SnO2 (P42/mnm) with Mo on 3.12% of the Sn sites (8.6×10²⁰ cm⁻³), periodic array of neutral dopants, at the undoped r2SCAN lattice, no spin-orbit coupling | r²SCAN (remark: not checked against measurements; dopant states pin the Fermi level, so the carrier count is an estimate) | mean energy of the lowest minority-spin Mo d level in the conduction band (above the valence band edge) 3.71 eV | bottom of the lowest minority-spin Mo d level in the conduction band (above the valence band edge) 3.58 eV | top of the lowest minority-spin Mo d level in the conduction band (above the valence band edge) 3.87 eV | filling of the lowest minority-spin Mo d level in the conduction band 0.0 % | share on Mo of the lowest minority-spin Mo d level in the conduction band 67 %
ZnO (P63mc) with Mo on 6.25% of the Zn sites (2.6×10²¹ cm⁻³), periodic array of neutral dopants, at the undoped r2SCAN lattice, no spin-orbit coupling | r²SCAN (remark: not checked against measurements) | mean energy of the lowest minority-spin Mo d level in the conduction band (above the valence band edge) 3.88 eV | bottom of the lowest minority-spin Mo d level in the conduction band (above the valence band edge) 3.73 eV | top of the lowest minority-spin Mo d level in the conduction band (above the valence band edge) 4.05 eV | filling of the lowest minority-spin Mo d level in the conduction band 0.0 % | share on Mo of the lowest minority-spin Mo d level in the conduction band 71 %